* Zr$_2$NiSi$_2$ (space group No. 12), In atom occupying a Si lattice site (4-fold site), 1 in 12: LDA (remark: doubtful: the average over energy may be far from the value at the Fermi level itself, and can even change the other way) density of states N(E) averaged over approximately E$_F$ ± 0.4 eV 0.563 states/eV per atom
* HfZr2CN2 (space group I4/mmm), (110) surface, 4.6 Å film: HSE06 vacuum work function 2.37 eV
* NbWMo2 (space group Immm), (100) surface, 6.3 Å film: HSE06 calculated bandgap energy 0.00 eV
* Ca$_2$Pd$_2$Si (space group No. 43), Ta atom occupying a Ca lattice site, 1 in 12: r²SCAN unit-cell parameter a 9.822 angstrom, b lattice parameter 15.16 angstrom, lattice constant c 5.574 angstrom, mean dopant-site bond length (CN = 15) 3.239 angstrom, atomic volume change ΔΩ/Ω$_0$ -1.282 %
* Ag$_2$HgBr$_4$ (silver tetrabromomercurate) (space group No. 42): HSE06 calculated bandgap energy 2.53 eV
* Sc$_6$Zn$_5$Sn (space group No. 65), (010) slab, 14.2 Å film: LDA density of states N(E) averaged over approximately E$_F$ ± 0.2 eV 1.074 states/eV per atom
* Ca$_3$Al$_2$P$_4$ (space group No. 15), Zn atom occupying an Al lattice site, 1 in 8: r²SCAN unit-cell parameter a 12.67 angstrom, b lattice parameter 9.835 angstrom, lattice constant c 6.412 angstrom, mean dopant-site bond length (CN = 4) 2.422 angstrom, atomic volume change ΔΩ/Ω$_0$ -0.309 %
* Cu$_2$Al$_3$ (space group No. 164), Ta atom occupying a Cu lattice site, 1 in 18: AM05 density of states N(E) averaged over approximately E$_F$ ± 0.4 eV 0.283 states/eV per atom
* fluorite-type nickel disilicide, (311) slab, 14.6 Å film: HSE06 (remark: doubtful: it includes the strain energy of another functional's geometry) surface energy γ 1.31 J/m2
* CoAgAl$_2$ (space group No. 164): PET-OMat-S (machine-learned potential) mean atomic volume 14.5 Å³/atom
* NbRu$_5$Al$_4$ (space group No. 123), (101) slab, 8.9 Å film: SG4 vacuum work function 4.00 eV
* SrSe$_3$ (space group No. 113): PBEsol second-order elastic constant C$_{44}$ 26.52 GPa, maximum zone-centre vibrational frequency of the computational cell 239.4 cm^-1, 50th-percentile optical transition energy 3.310 eV, Poisson's ratio (Hill) 0.234, polycrystalline longitudinal sound velocity 3.726 km/s, v$_t$ (polycrystal) 2.195 km/s